Simulation summary

r2SCAN+U gives Na2Ca3V2F12 (Cm) a formation energy from the elements of -3.55 eV/atom.
r2SCAN+rVV10 predicts that La5TiBi3 (P63/mcm) has a theoretical density of 8.00 g/cm3, an energy above the convex hull of competing phases of 196 meV atom⁻¹, an atomization energy per atom of 4.46 eV/atom and a density of states at the Fermi level of 0.93 per eV per atom.